Simulation summary

We ran DFT-r2SCAN on Al2 In1 Sc5 (I4/mcm) and found that its magnetic moment is 0.14 μ_B/atom. We ran DFT-r2SCAN on Al1 La4 Sn3 (Pmm2) and found that its magnetic moment is 0.00 μ_B/atom.